First-principles data

When RhH(PF3)4 on Rh(111) with 5.7 preadsorbed CO per nm² (slab cell with a surface area of 1.57 nm²) is calculated with rev-vdW-DF2 (remark: this method missed its lab check on clean surfaces), the adsorption energy E_ads (negative = bound) is -1.10 eV.
When adsorbed SiF2 on Pt(111) is calculated with RPBE//rev-vdW-DF2 (remark: the same calculation in rev-vdW-DF2 missed its lab check), the adsorption energy E_ads (negative = bound) is -2.76 eV and the E_f [HF(g)/SiH4(g)/H2(g) reference] is -3.65 eV.